With LAK on r2SCAN geometries, we obtain for an H atom (of a hydroxyl; nearest O at 1.002 and 1.64 Å; its O has Zn at 2.08 Å (which has 4 O), In at 2.25 Å (5 O), In at 2.39 Å (6 O)) at interstitial H (charge -1; as a hydroxyl; nearest metals In at 2.6 Å, Zn at 2.6 Å, In at 2.6 Å, In at 2.9 Å and Zn at 2.9 Å) in amorphous indium zinc oxide with an atomic In:Zn ratio of 1:1 (remark: such values missed their lab check, which had only other elements; a learned potential made the glass; metals trap two of the electrons, and in HSE06 such forms are almost never as stable as charge +1; includes a lasting rearrangement of the glass) a quadrupole coupling C_Q of ²H of 0.184 MHz and a field-gradient asymmetry η of 0.03. Calculations on an H atom (of a hydroxyl; nearest O at 0.973 and 1.80 Å; its O has In at 2.11 Å (which has 5 O), In at 2.12 Å (6 O)) at interstitial H (charge +1; as a hydroxyl; nearest metals In at 2.7 Å, In at 2.7 Å, In at 2.8 Å, Ga at 3.0 Å and Ga at 3.4 Å) in amorphous indium gallium oxide with an atomic In:Ga ratio of 1:1 with HSE06 on r2SCAN geometries (remark: such values missed their lab check, which had only other elements; a learned potential made the glass) yield a quadrupole coupling C_Q of ²H of 0.266 MHz and a field-gradient asymmetry η of 0.07. Calculations on an H atom (neighbours Ga at 1.67 Å (which has 4 O), Zn at 1.76 Å (3 O); nearest O at 2.61 and 2.62 Å) at an O vacancy holding two H (charge 0; as two H on metals; the missing O was bonded to 2 Ga and 1 Zn; nearest metals Ga at 1.8 Å, Zn at 2.0 Å, Zn at 3.0 Å, Zn at 3.1 Å and Ga at 3.2 Å) in amorphous Ga-Zn oxide (Ga:Zn = 1:1) with LAK on r2SCAN geometries (remark: such values missed their lab check, which had only other elements; a learned potential made the glass; includes a lasting rearrangement of the glass) yield a quadrupole coupling C_Q of ²H of 0.080 MHz and a field-gradient asymmetry η of 0.14. Calculations on an H atom (of a hydroxyl; nearest O at 0.983 and 1.94 Å; its O has Ga at 2.05 Å (which has 3 O), Zn at 2.11 Å (4 O), In at 2.34 Å (6 O)) at interstitial H (charge -1; as a hydroxyl; nearest metals Ga at 2.3 Å, Zn at 2.4 Å, Zn at 2.7 Å, In at 2.8 Å and Ga at 2.8 Å) in a-InGaZnO (In:Ga:Zn = 1:3:2) with HSE06 on r2SCAN geometries (remark: such values missed their lab check, which had only other elements; a learned potential made the glass; metals trap two of the electrons, and in HSE06 such forms are almost never as stable as charge +1; includes a lasting rearrangement of the glass) yield a quadrupole coupling C_Q of ²H of 0.242 MHz and a field-gradient asymmetry η of 0.07. With LAK on r2SCAN geometries, we obtain for an H atom (of a hydroxyl; nearest O at 1.002 and 1.64 Å; its O has Ga at 1.95 Å (which has 4 O), Zn at 1.98 Å (4 O)) at interstitial H (charge +1; as a hydroxyl; nearest metals Ga at 2.3 Å, Zn at 2.3 Å, Zn at 2.7 Å, Ga at 2.8 Å and In at 3.0 Å) in InGaZnO4 in a low-density amorphous state at 5.53 g/cm³ (remark: such values missed their lab check, which had only other elements; a learned potential made the glass) a quadrupole coupling C_Q of ²H of 0.186 MHz and a field-gradient asymmetry η of 0.17. Calculations on an H atom (of a hydroxyl; nearest O at 0.982 and 1.89 Å; its O has Ga at 1.87 Å (which has 4 O), Ga at 2.00 Å (5 O)) at interstitial H (charge -1; as a hydroxyl; nearest metals Ga at 2.3 Å, Ga at 2.4 Å, Ga at 2.6 Å, Ga at 3.0 Å and In at 3.3 Å) in amorphous indium gallium oxide with an atomic In:Ga ratio of 1:2 with r2SCAN (remark: such values missed their lab check, which had only other elements; a learned potential made the glass; metals trap two of the electrons, and in HSE06 such forms are almost never as stable as charge +1) yield a quadrupole coupling C_Q of ²H of 0.241 MHz and a field-gradient asymmetry η of 0.10. With LAK on r2SCAN geometries, we obtain for an H atom (neighbours Ga at 1.53 Å (which has 3 O), Ga at 1.93 Å (3 O); nearest O at 2.62 and 2.74 Å; H at 1.89 Å) at an O vacancy holding two H (charge 0; as two H on metals; the missing O was bonded to 1 In and 2 Ga; nearest metals Ga at 1.6 Å, Ga at 2.1 Å, In at 2.4 Å, Ga at 3.2 Å and Ga at 3.6 Å) in amorphous indium gallium oxide with an atomic In:Ga ratio of 1:5 (remark: such values missed their lab check, which had only other elements; a learned potential made the glass) a quadrupole coupling C_Q of ²H of 0.105 MHz and a field-gradient asymmetry η of 0.06. Calculations on an H atom (neighbours Zn at 1.67 Å (which has 4 O), In at 2.11 Å (5 O); nearest O at 2.63 and 2.79 Å) at an O vacancy holding one H (charge -1; as H on metal; the missing O was bonded to 2 In, 1 Ga and 1 Zn; nearest metals Ga at 1.8 Å, In at 2.1 Å, In at 2.2 Å, Zn at 2.2 Å and In at 3.5 Å) in a-InGaZnO (In:Ga:Zn = 5:1:3) with LAK on r2SCAN geometries (remark: such values missed their lab check, which had only other elements; a learned potential made the glass; it may ionize in a larger cell; metals trap two of the electrons, and in HSE06 such forms are almost never as stable as charge +1) yield a quadrupole coupling C_Q of ²H of 0.064 MHz and a field-gradient asymmetry η of 0.08.